First-principles data

crystal; symmetry; system; method; result
TiNbRu4Al2(10-10) surface; R-3m, no. 166; film thickness 5.0 Å; DFT (PBEsol); "mean distance to the nearest neighbour 2.479 Å; distance between the film's outermost nuclei 3.672 Å; shortest distance between two atoms 2.368 Å"
Hf2TaNbN4; P3m1, no. 156; neutral vacancy on the Nb sublattice (V_Nb), 32-atom simulation cell; DFT (r2SCAN); density of states within about 0.4 eV of the Fermi level 0.290 states/eV per atom